## monoclinic MgMn₂Si₄O₁₂ (space group C2)
r²SCAN+U results
effective valence band density of states (300 K): 1.9e+20 cm⁻³
energy separation to the next valence band of the same spin: 0.88 eV
energy separation between the spin-up and spin-down valence-band maxima: 0.29 eV